First-principles data

Q: What does transition-state theory on r²SCAN+rVV10 give for HfCl4 adsorbed on a full inhibitor layer of butanoic acid (bound by nPrCOOH + OH* → C4H7O2* + H2O; 3.4 per nm²), less one molecule per cell, on a-SiO$_{2}$ (4.1 OH/nm²) (simulation cell cross-section 1.45 nm²) (remark: not checked against measurements; one patch of a glass that a learned potential made; the slab has a lower form; with estimated vibrations)?
A: The activation energy of non-dissociative desorption at 250 °C (Arrhenius) is 1.89 eV, the log10 of the pre-exponential factor for molecular desorption in s⁻¹ at 250 °C is 18.0, the base-10 logarithm of the rate constant for desorption of the intact molecule in s⁻¹ at 150 °C is -4.5, the base-10 logarithm of the rate constant for desorption of the intact molecule in s⁻¹ at 250 °C is -0.2 and the base-10 logarithm of the rate constant for desorption of the intact molecule in s⁻¹ at 350 °C is 2.7.

Q: What does r²SCAN + defect scattering theory give for an Al-site vacancy in Al$_{2}$La (Fd$\bar{3}$m) (remark: not checked against measurements)?
A: The Δρ$_{0}$/c in the dilute limit is 27.6 μΩ cm per at.%.

Task: estimate the LC-ωPBE-D3(BJ)/SMD//B3LYP-D4 result for the aqueous cleavage of the B-O bond of B(OH)2-OSi(OH)3 (a cluster model of borosilicate glass) by HF2⁻ with NH4⁺ (with 3 extra water molecules treated explicitly, 1 mol L⁻¹ preassembled etchant, via an associative pathway) (remark: this method missed its lab check).
Answer: Gibbs free energy barrier at 25 °C (largest rise from the reactants or any preceding minimum) 45.4 kJ/mol and decadic logarithm of the Eyring–Polanyi rate per bond in s⁻¹ at 25 °C with the pre-formed etchant complex at 1 mol dm⁻³ 4.8

Task: estimate the r²SCAN result for a Ga atom (bonded to 4 O; 3.03 Å from the defect) at interstitial H (charge -1; as H on metal; nearest metals Ga at 1.6 Å, In at 2.3 Å, Zn at 2.7 Å, Ga at 3.0 Å and Ga at 3.0 Å) in InGaZnO$_{4}$ (amorphous, low density, 4.75 g/cm³) (remark: such values missed their lab check; a learned potential made the glass; usually not the lowest form at this charge; includes a lasting rearrangement of the glass).
Answer: NQCC C_Q for Ga-71 -5.8 MHz and EFG tensor asymmetry 0.81

Task: estimate the scalar-relativistic PBE0 result for a free pair of neutral silicon and krypton atoms (lowest electronic state obtained, classical binary collision, repulsive part of the potential only, energy in the centre-of-mass frame) (remark: not checked against measurements).
Answer: momentum-transfer cross section at 100 eV 3.90 Å², momentum-transfer cross section at 300 eV 2.15 Å², momentum-transfer cross section at 1000 eV 1.04 Å² and momentum-transfer cross section at 3000 eV 0.479 Å²

Q: What does r²SCAN+rVV10 give for polar orthorhombic (space group No. 29) HfO$_{2}$ co-substituted with La (6.25% of cation sites) and Gd (6.25% of cation sites) plus compensating O-site vacancies (3.12% of O sites) (0 GPa, Hf$_{28}$La$_{2}$Gd$_{2}$O$_{62}$ quasirandom supercell, single configuration)?
A: The average dynamical charge of La, Born (transverse) is 4.28 e, the average dynamical charge of Hf, Born (transverse) is 5.14 e, the average dynamical charge of Gd, Born (transverse) is 4.01 e and the average dynamical charge of O, Born (transverse) is -2.59 e.

Task: estimate the scalar-relativistic CCSD(T) result for an isolated pair of neutral Cr and Ba atoms (lowest electronic state found, classical scattering by the repulsive part of the potential, by centre-of-mass energy) (remark: not checked against measurements; less sure, as one determinant describes the pair poorly).
Answer: momentum-transfer cross section at 100 eV 4.49 Å², momentum-transfer cross section at 300 eV 2.80 Å², momentum-transfer cross section at 1000 eV 1.50 Å² and momentum-transfer cross section at 3000 eV 0.785 Å²

Task: estimate the r²SCAN+rVV10//rev-vdW-DF2 result for OSiO* → SiO* + O* on the Al-terminated Al$_{3}$Ti(110) surface (remark: the same calculation in rev-vdW-DF2 missed its lab check; the surface itself rearranges).
Answer: energy barrier for the surface reaction from the adsorbed initial state 0.41 eV

Q: What does rev-vdW-DF2 give for SiF2I adsorbed on Ni-terminated δ-Ni2Si(100) (axes b < a < c) (remark: this method missed its lab check; a bond is so stretched that an adsorbate may be little more than its pieces)?
A: The formation energy with HF(g), SiH$_{4}$(g), HI(g) and H$_{2}$(g) as reference species is -5.19 eV.

Task: estimate the ωB97M-V//ωB97X-D3(BJ) result for gaseous CF2SH (remark: not checked against measurements).
Answer: electron affinity (adiabatic) 1.54 eV

Q: What does HISS give for a Ge DB (Si3≡Ge•) near the relaxed-Si$_{0.75}$Ge$_{0.25}$(001)/SiO$_{2}$ interface (d$_{int}$ = 0.6 Å (in Si$_{0.75}$Ge$_{0.25}$, from interface #2)) (remark: one site in one model; the same calculation in HSE06 failed its lab check on Si and SiC)?
A: The effective U for charge state 0 is 1.16 eV.

Task: estimate the harmonic transition-state theory on RPBE//rev-vdW-DF2 result for the AlH* → Al* + H* step on the (110) surface of IrAl with mixed Al/Ir termination (remark: an earlier saddle may be higher; only an estimate, as no saddle converged).
Answer: log10 k$_{f}$(200 °C) in s⁻¹ 8.2, log10 k$_{f}$(300 °C) in s⁻¹ 9.1, log10 k$_{f}$(400 °C) in s⁻¹ 9.7 and log10 of the reverse rate constant in s⁻¹ at 300 °C, per site at unit coverages 9.0

Task: estimate the RPBE//rev-vdW-DF2 result for adsorbed (CH3)2NNH2 on Rh(111) with preadsorbed N at 6.0 atoms/nm² (1.01 nm² surface supercell) (remark: the same calculation in rev-vdW-DF2 missed its lab check on clean surfaces; the layer has a lower arrangement that the search missed).
Answer: E$_{ads}$ (negative if bound) -0.38 eV and E$_{ads}$ − E$_{ads}$(clean surface), positive if weaker -0.02 eV

Task: estimate the r²SCAN+rVV10 result for the reaction Hf(NEtMe)4 → C12H31HfN4* + H* (by C-H scission; Hf(NEtMe)4 = tetrakis(ethylmethylamido)hafnium) at a full inhibitor layer of acetylacetone (enol) (bound by Hacac → C5H7O2* + ½ H2; 2.5 per nm²), less one molecule per cell, on clean (0001) facet of Ru (simulation cell cross-section 1.57 nm²).
Answer: Bader atomic charge of the Ru atom taking part in the reaction, at the transition state 0.00 e, Bader atomic charge of the C atom taking part in the reaction, at the transition state 0.52 e and Bader atomic charge of the H atom taking part in the reaction, at the transition state -0.21 e

Task: estimate the ωB97M-V//ωB97X-D3(BJ) result for the gas-phase dissociation (CF3CO)2O⁻ → CF3C(O)OCO⁻ (as loosely held pieces) + CF3 (parent molecule: trifluoroacetic anhydride) (remark: not checked against measurements).
Answer: energy of dissociation at 0 K 0.83 eV

Task: estimate the RPBE//rev-vdW-DF2 result for the reaction Ta(CH3)3Cl2(g) + 5 AlI3(g) → Ta(s) + 3 Al(CH3)I2(g) + 2 AlClI2(g) + 5/2 I2(g) (remark: this method missed its lab check, putting depositions too far uphill).
Answer: reaction energy (electronic) 3.32 eV, Gibbs free energy change at 200 °C for gaseous reactants and products each at 1 bar 2.18 eV, Gibbs free energy change at 300 °C for gaseous reactants and products each at 1 bar 1.94 eV and Gibbs free energy change at 400 °C for gaseous reactants and products each at 1 bar 1.71 eV

Task: estimate the harmonic transition-state theory on RPBE//rev-vdW-DF2 result for hydrogen loss from adsorbed SiHF (SiHF* → SiF* + H*) on the Mo/Si-terminated (110) slab of tetragonal MoSi$_{2}$.
Answer: log10 k$_{f}$(200 °C) in s⁻¹ 6.9, log10 k$_{f}$(300 °C) in s⁻¹ 8.0, log10 k$_{f}$(400 °C) in s⁻¹ 8.8 and log10 of the reverse rate constant in s⁻¹ at 300 °C, per site at unit coverages 8.1

Task: estimate the r²SCAN result for interstitial H in amorphous In-Ga-Zn oxide (In:Ga:Zn = 4:1:1) (charge -1, as a hydroxyl whose O is bonded to In at 2.16 Å, In at 2.32 Å, In at 2.48 Å, with the next O 1.89 Å from H) (remark: a learned potential made the glass; this method's wavenumbers just missed their lab check).
Answer: O-H stretching mode frequency (harmonic) 3366 cm^-1, O–H bond length 0.983 angstrom and Bader atomic charge of H 0.58 e

Task: estimate the PBEsol on HSE06 geometries result for interstitial Hf in diamond cubic Si (Fd-3m) (charge +1, spin 3/2, about Td symmetry, nucleus: Si with 4 Si at 2.34 to 2.36 Å, 4.54 Å from the atom with the most spin, mean of 12 alike).
Answer: net spin within the atom's Voronoi cell 0.017 electrons

Q: What does ωB97M-V/SMD//B3LYP-D4 with no outer waters and a literature proton hydration energy give for the aqueous equilibrium [Cu(OH)3(H2O)] ⇌ [Cu(OH)4]⁻ + H⁺ (remark: this method missed its lab check; the method's mean absolute error on like measurements is 4.1 log units)?
A: The −log K$_{a}$ at 25 °C is 2.0 and the Δ$_{r}$G⦵(25 °C) is 11.4 kJ/mol.

Task: estimate the r²SCAN ΔSCF result for a Ga atom (neighbours O at 1.83, 1.89 and 1.92 Å; H at 1.60 Å; nearest metal Zn at 2.81 Å; 1.6 Å from the defect) at an O vacancy holding two H (charge 0; as two H on metals; the missing O was bonded to 1 Ga and 3 Zn; nearest metals Ga at 1.8 Å, Zn at 2.0 Å, Zn at 2.2 Å, Zn at 2.2 Å and Ga at 3.0 Å) in amorphous indium gallium zinc oxide with an atomic ratio of In:Ga:Zn = 1:3:2 (remark: not checked against measurements; a learned potential made the glass).
Answer: XPS chemical shift ΔE$_{b}$ of the Ga 2p level relative to its mean in the defect-free film 0.28 eV

Task: estimate the rev-vdW-DF2 result for AlH(acac) adsorbed on Cu(111) (acac: acetylacetonate).
Answer: q$_{Bader}$(ads) 0.59 e, work function shift on adsorption at 1 adsorbate per 0.9 nm² -1.31 eV and highest adsorbate normal-mode frequency (harmonic approximation) 3118 cm^-1

Task: estimate the rev-vdW-DF2//r²SCAN+rVV10 result for AlMe2Cl adsorbed on bare monoclinic HfO2(001) (molecular adsorption, coverage 0.95 nm⁻²) (remark: not checked against measurements; counts from the monomer, though the vapour can be largely dimers; the surface is metastable, as it has a lower form; a bond of the surface opens).
Answer: adsorption energy E$_{ads}$ (negative = exothermic) -2.90 eV

Task: estimate the ωB97M-V/SMD//B3LYP-D4 result for Ge–H bond cleavage in the germanium cluster model GeH$_{2}$(GeH$_{3}$)-H by HF$_{2}$⁻ in aqueous solution (adduct-free direct pathway, 1 M etchant, 3 added explicit waters) (remark: this method missed its lab check; ωB97M-V's barriers for Ge and SiGe are far above those from measured etch rates).
Answer: Gibbs free energy barrier at 25 °C (largest rise from the reactants or any preceding minimum) 132.4 kJ/mol, log10 of the per-bond transition state theory rate in s⁻¹ at 25 °C in 1 M etchant -10.4 and log_10 of the per-bond second-order Eyring rate constant (M⁻¹ s⁻¹) at 25 °C in the dilute limit -10.4

Task: estimate the r²SCAN+rVV10 result for the reaction Mo(NtBu)2(NMe2)2 → Mo(NtBu)2(NMe2)* + NMe2* (Mo(NtBu)2(NMe2)2 = bis(tert-butylimido)bis(dimethylamido)molybdenum) at a full inhibitor layer of 3-hexyne (bound by hexyne → C6H9* + ½ H2; 3.4 per nm²), less one molecule per cell, on clean (110) facet of W (simulation cell cross-section 1.48 nm²) (remark: not checked against measurements; a product has no bond to the surface, and might desorb; other bonds change too; the inhibitors move aside, over an unknown barrier).
Answer: E(adsorbed products) − E(separated reactants) -0.11 eV

Q: What does PBEsol on r²SCAN+rVV10 geometries give for rutile-structured TiO$_{2}$ with 2 yttrium substituted for titanium and 2 interstitially incorporated hydrogen per 8 formula units (lowest arrangement found, stress-free, space group Ima2, the ideal rutile cell's axes a ≤ b) (remark: not checked against measurements)?
A: The avg. Ti Born effective charge (BEC, aa component) is 5.60 e, the average Born dynamical charge of Ti along b is 5.60 e, the mean Born effective charge Z*$_{cc}$ of Ti is 6.29 e, the avg. Y Born effective charge (BEC, aa component) is 4.24 e, the average Born dynamical charge of Y along b is 4.24 e and the mean Born effective charge Z*$_{cc}$ of Y is 4.63 e.

Task: estimate the RPBE//rev-vdW-DF2 result for the reaction CH3CNHCH3* → CH3CNHCH2* + H* on Ir(111).
Answer: energy barrier for the surface reaction from the adsorbed initial state 0.89 eV

Task: estimate the r²SCAN+rVV10 result for single Au atom on freestanding graphene with a divacancy whose 4 edge carbons each bind a single H (in its adsorbed configuration) (remark: this method missed its lab check).
Answer: distance from the sheet's mid-plane 2.50 angstrom

Q: What does ωB97M(2)//PBE0-D3(BJ) give for the gas-phase reaction Zn(C2H5)(dmap) → Zn(C2H5) + dmap (dmap: 1-dimethylamino-2-propoxide) (remark: not checked against measurements)?
A: The ΔH_298K of reaction is 422.4 kJ/mol.

Q: What does RPBE//r²SCAN+rVV10 give for the removal of one surface atom as GeBr(g) on clean p(2×2)-reconstructed Ge(100) surface with asymmetric (buckled) dimers after uptake of 1.6 Br atoms/nm² (1.28 nm^2 surface supercell) (remark: not checked against measurements; an upper bound)?
A: The ΔE$_{rem}$ (minimum over sites found, any ligands supplied by the surface) is 3.26 eV.

Task: estimate the r²SCAN+rVV10 result for the reaction OH(surface) + HF(g) → F(surface) + H2O(g) on restructured, hydroxylated h-La$_{2}$O$_{3}$(0001) surface bearing OH, after OH-to-F exchange at 7.5 sites per nm² (1.20 nm^2 surface supercell) (remark: not checked against measurements).
Answer: average reaction energy from zero to this coverage -0.82 eV and incremental reaction energy, averaged from 5.0 per nm² up to this coverage -0.74 eV

Task: estimate the PBE0-D3(BJ) result for the gas-phase reaction SiMe3(hfac) → SiMe3 + hfac (hfac: hexafluoroacetylacetonato).
Answer: min. d(Si-O) to the dissociating ligand, reactant structure 1.706 angstrom, maximum Si–O bond distance to the dissociating ligand in the undissociated reactant 3.239 angstrom, total Mayer-Wiberg bond order to the leaving ligand 0.64, k$_{rel}$ (relaxed force constant) of the bond undergoing dissociation 310 N/m, Bader charge of the leaving ligand in the reactant -0.88 e and D$_{e}$ to unrelaxed fragments 480 kJ/mol